At the HSEsol level, Al$_6$Cu$_4$CaSr (#191) (remark: doubtful: it includes the strain energy of another functional's geometry) shows an excess enthalpy over a mechanical mixture of P6/mmm SrCu$_2$Al$_3$ and P6/mmm CaCu$_2$Al$_3$ of 1.805 meV per atom.